DFT results

Compound; Case; Functional; Remark; Result
bare Ru(0001); "band of the rock of CH3 bonded to Si (the lower in wavenumber of 2 such; 3 modes per cell) at the reacting site after the step SiMe3* → SiMe2* + Me* (earlier: SiMe3(NMe2) dissociates at its bond to NMe2), 1.0 nm² cell"; r2SCAN+rVV10; "not checked against measurements; the product may have lower forms"; IIR per cell (E ⊥ surface) 10 km/mol
Al(CH3)2 on Al/Rh-terminated RhAl(110) with 11.9 preadsorbed F atoms/nm²; 1.01 nm² cell; rev-vdW-DF2; "the surface itself rearranges; the layer rearranges into a lower form than its reference; an adsorbed state may be short-lived; the layer has a lower arrangement that the search missed; may include a further rebuilding of the surface"; "total net Bader charge summed over the adsorbate atoms 0.95 e; ΔΦ_ads -0.61 eV; maximum harmonic vibrational wavenumber of the adsorbate 3016 cm^-1"